* rhombohedral zinc nitrate [R3̄]: the Bethe-Salpeter equation for an X-ray absorption spectrum (on r2SCAN's bands) cross-section at the first peak of the N K edge by the Bethe-Salpeter equation 7.15 Mb
* rhombohedral nitric acid monohydrate [R3̄]: the Bethe-Salpeter equation for an X-ray absorption spectrum (on r2SCAN's bands) cross-section at the first peak of the N K edge by the Bethe-Salpeter equation 7.30 Mb
* orthorhombic ZnAlNOF₆ [Imma]: the Bethe-Salpeter equation for an X-ray absorption spectrum (on r2SCAN's bands) cross-section at the first peak of the N K edge by the Bethe-Salpeter equation 17 Mb
* orthorhombic nitrosonium tetrafluoroborate [P2₁2₁2₁], element: N: the Bethe-Salpeter equation for an X-ray absorption spectrum (on r2SCAN's bands) cross-section at the first peak of the N K edge by the Bethe-Salpeter equation 15.81 Mb